DFT results

| Crystal | Space group | Case | Theory | Remark | log10 of the equilibrium concentration of dissolved Br in atoms per host atom at 100 °C | log10 of the equilibrium concentration of dissolved Br in atoms per host atom at 400 °C | log10 of the equilibrium concentration of dissolved Br in atoms per host atom at 800 °C |
|---|---|---|---|---|---|---|---|
| ruthenium aluminide | #221 | interstitial Br (Br(i)), p(HBr) = p(H2) = 1 bar, assuming no compound formation | r²SCAN | not checked against measurements; the small cell strains the interstitial, raising its energy | -106.9 | -61.7 | -40.7 |
| Cu | Fm-3m | interstitial Br, under 1 bar each of HBr and H2, if no compound forms | RPBE on rescaled r2SCAN geometries | not checked against measurements; the small cell strains the interstitial, raising its energy | -79.5 | -45.7 | -29.9 |